r2SCAN meta-GGA predicts that a neutral As vacancy (site 1 of 5) in In2Ga4As5Sb (space group P3m1) (36-atom cell) has an avg. 1NN radial relaxation around the defect (+ outward, − inward) of -0.235 Å and a maximum atomic displacement in the host lattice of 0.525 Å. rev-vdW-DF2 predicts that the neutral Sb vacancy in trigonal Ge2SbGaTe5 (space group P3m1) (calculated in a cell of 36 atoms) has an avg. 1NN radial relaxation around the defect (+ outward, − inward) of -0.044 Å and a maximum atomic displacement in the host lattice of 0.262 Å. DFT (PBE) gives the neutral Si vacancy (next to 3 Mo, 5 Si and 2 W) in orthorhombic tungsten molybdenum silicide (W2MoSi6) (space group Fmmm) (calculated in a cell of 27 atoms) an avg. 1NN radial relaxation around the defect (+ outward, − inward) of -0.002 Å and a maximum atomic displacement in the host lattice of 0.125 Å. DFT (PBEsol) gives a neutral Cd-on-S antisite in rhombohedral CdBe3SSe3 (space group R3m) (calculated in a cell of 32 atoms) an avg. 1NN radial relaxation around the defect (+ outward, − inward) of 0.345 Å and a maximum atomic displacement in the host lattice of 0.376 Å. DFT (PBEsol) predicts that the neutral O vacancy (next to 3 Al and 1 Mg) in cubic magnesium copper aluminum oxide (MgCuAl4O8) (space group F-43m) (calculated in a cell of 28 atoms) has an avg. 1NN radial relaxation around the defect (+ outward, − inward) of 0.184 Å and a maximum atomic displacement in the host lattice of 0.197 Å. DFT (PBE) gives the neutral Ag vacancy in hexagonal potassium molybdenum silver carbide (KMo2AgC2) (space group P-6m2) (calculated in a cell of 24 atoms) an avg. 1NN radial relaxation around the defect (+ outward, − inward) of 0.056 Å and a maximum atomic displacement in the host lattice of 0.265 Å. DFT (PBEsol) gives a neutral Se-on-Hg antisite (site 2 of 3) in monoclinic Hg3Zn2SeTe4 (space group Cm) (calculated in a cell of 30 atoms) an avg. 1NN radial relaxation around the defect (+ outward, − inward) of 0.009 Å and a maximum atomic displacement in the host lattice of 0.624 Å. r2SCAN meta-GGA predicts that a neutral Se-on-S antisite (site 2 of 4) in rhombohedral Be2Zn3S4Se (space group R3m) (calculated in a cell of 40 atoms) has an avg. 1NN radial relaxation around the defect (+ outward, − inward) of 0.079 Å and a maximum atomic displacement in the host lattice of 0.095 Å. r2SCAN meta-GGA gives a neutral P-on-As antisite in monoclinic TaAsP (space group C2/m) (calculated in a cell of 36 atoms) (remark: doubtful: the result may have an error that comes from the set-up or the analysis) an avg. 1NN radial relaxation around the defect (+ outward, − inward) of -0.012 Å. DFT (PBEsol) gives the neutral Te vacancy (next to 1 Hg and 3 Zn) in monoclinic HgZn2SeTe2 (space group Cm) (+4.5% biaxial strain in the (10-10) plane of the ordered structure, 24-atom supercell) an avg. 1NN radial relaxation around the defect (+ outward, − inward) of -0.564 Å and a maximum atomic displacement in the host lattice of 3.628 Å. r2SCAN meta-GGA predicts that the neutral Cu vacancy in fluorite-type Al2Cu (calculated in a cell of 48 atoms) has an avg. 1NN radial relaxation around the defect (+ outward, − inward) of -0.029 Å and a maximum atomic displacement in the host lattice of 0.030 Å. DFT (PBEsol) gives the neutral N vacancy (next to 3 Si and 1 Zn) in rhombohedral ZnSiN2 (space group R3m) (-1.2% biaxial strain in the (0001) plane of the ordered structure, 28-atom supercell) an avg. 1NN radial relaxation around the defect (+ outward, − inward) of -0.061 Å and a maximum atomic displacement in the host lattice of 0.242 Å. DFT (PBEsol) predicts that the neutral Sn vacancy in rutile SnO2 (space group P42/mnm) (calculated in a cell of 24 atoms) has an avg. 1NN radial relaxation around the defect (+ outward, − inward) of 0.086 Å and a maximum atomic displacement in the host lattice of 0.099 Å. r2SCAN meta-GGA gives a neutral Se vacancy in CuInSe2 (space group P-4m2) (32-atom cell) an avg. 1NN radial relaxation around the defect (+ outward, − inward) of 0.062 Å and a maximum atomic displacement in the host lattice of 0.589 Å. DFT (PBE) predicts that the neutral C vacancy (site 3 of 4) in trigonal Ti3Ta3C4Si2 (space group P3m1) (calculated in a cell of 48 atoms) has an avg. 1NN radial relaxation around the defect (+ outward, − inward) of 0.047 Å and a maximum atomic displacement in the host lattice of 0.048 Å. DFT (PBEsol) predicts that the neutral O vacancy (site 4 of 4) in tetragonal KLaFeTaO6 (space group P4mm) (calculated in a cell of 30 atoms) (remark: not the ground state) has an avg. 1NN radial relaxation around the defect (+ outward, − inward) of -0.173 Å and a maximum atomic displacement in the host lattice of 0.312 Å.